Simulation summary

1. MgInAlSe4 (I-4): r2SCAN+rVV10 heat of formation -1.03 eV per atom
2. TcFe6Si(010) (No. 65): r2SCAN surface formation energy 2.40 J/m^2
3. Hf2RuAl3(20-21) (No. 194): PBEsol surface formation energy 1.97 J/m^2
4. La4Al3O10 (No. 139): r2SCAN average volume per atom 11.7 Å³ per atom
5. SnS2 (R-3m): r2SCAN+rVV10 phonon mean free path at which the normalized cumulative κ_L reaches 0.5 (BTE with r2SCAN, T = 300 K) 46.7 nm, Tr(κ_L)/3 of the isotopically pure material at 300 K (BTE, r2SCAN functional) 10.44 W m⁻¹ K⁻¹, relative weight of four-phonon processes in the scattering of heat-conducting phonons at 300 K (r2SCAN Boltzmann transport) 4.2 %, increase in lattice thermal conductivity on isotopic purification at 300 K (dispersion-corrected r2SCAN) 2.2 %
6. Sm2Fe4Co13 (No. 160): r2SCAN width of the hyperbolic energy window 0.00 eV, C* 1, L* colour parameter 81, a* value 0.00, colour coordinate b* -1, minimum ħω_p over polarizations 3.27 eV
7. Y3HfN4 (No. 221): r2SCAN net spin moment 0.00 μB per atom
8. spinel MgAl2S4(311): r2SCAN surface formation energy 0.70 J/m^2